Simulation summary

MgZn2-type Mn<sub>2</sub>Hf
functional: DFT-PBE
density ρ: 11.32 g cm⁻³
energy relative to competing phases: -96 meV/atom
cohesive energy per atom: 4.98 eV atom⁻¹
D(E<sub>F</sub>): 1.20 per eV per atom

SrHfF6 [R-3m]
functional: r2SCAN+rVV10
density ρ: 5.71 g cm⁻³
energy relative to competing phases: 87 meV/atom
cohesive energy per atom: 5.88 eV atom⁻¹

LaPt2Ga [Cmcm]
functional: DFT-PBE
density ρ: 12.41 g cm⁻³
energy relative to competing phases: 54 meV/atom
cohesive energy per atom: 5.44 eV atom⁻¹
D(E<sub>F</sub>): 0.54 per eV per atom

BeRhLu [P6<sub>3</sub>/mmc]
functional: DFT-r2SCAN
density ρ: 9.61 g cm⁻³
cohesive energy per atom: 5.17 eV atom⁻¹
D(E<sub>F</sub>): 0.554 per eV per atom

spinel cobalt ferrite
functional: DFT-r2SCAN
density ρ: 5.29 g cm⁻³
energy relative to competing phases: 30 meV/atom
cohesive energy per atom: 5.15 eV atom⁻¹
D(E<sub>F</sub>): 0.27 per eV per atom
expt.: density 5.33 g/cm³

SnIn<sub>2</sub>ZnSb<sub>4</sub> [I-42m]
functional: r2SCAN+rVV10
density ρ: 5.69 g cm⁻³
energy relative to competing phases: 5 meV/atom
cohesive energy per atom: 2.84 eV atom⁻¹

spinel V<sub>2</sub>LiO<sub>4</sub>
functional: r2SCAN+rVV10
density ρ: 4.19 g cm⁻³
energy relative to competing phases: 17 meV/atom
cohesive energy per atom: 5.92 eV atom⁻¹
D(E<sub>F</sub>): 0.14 per eV per atom

Al<sub>4</sub>MgCeC<sub>4</sub> [P-3m1]
functional: DFT-r2SCAN
density ρ: 4.33 g cm⁻³
energy relative to competing phases: 7 meV/atom
cohesive energy per atom: 5.34 eV atom⁻¹
D(E<sub>F</sub>): 0.20 per eV per atom